crystal & space group & system & functional & computed bandgap energy [eV] \\
\hline
ScZrAl & #107 & - & HSE12 & 0.0 \\
Ni$_5$ZnSe & #123 & - & HSE06 & 0.0 \\
HfTaTi$_2$N$_4$ & #65 & - & HISS & 0.0 \\
Nb$_2$TaMo & #47 & in the Nb$_2$WMo lattice & HSE06 & 0.0 \\
CuAg$_2$ & #69 & - & HSE06 & 0.0 \\
tetragonal Heusler FeRh$_2$Sb & - & - & TM & 0.0 \\
ZrNi$_2$Cd$_3$ & #191 & - & r²SCAN & 0.0 \\
SrBi$_2$HfO$_6$ & #146 & pressure: 9 GPa & r²SCAN+D3(BJ) & 3.4 \\
CdAgCu & I4mm & - & LDA & 0.0 \\
Ta$_2$PtPd & #65 & +1.5% isotropic strain within the (001) plane & HSE06 & 0.0 \\
SnGe$_3$Se$_3$Te & #6 & -0.8% isotropic strain within the (001) plane & LC-ωPBE & 4.2 \\
Rb$_2$Pt$_3$Te$_4$ & #69 & - & HSE06 & 1.5 \\